Formula; Symmetry; System; Functional; Largest local spin magnetic moment μ_spin [Bohr magnetons]
NiMnGe; P6_3/mmc; parallel spins; r2SCAN; 3.747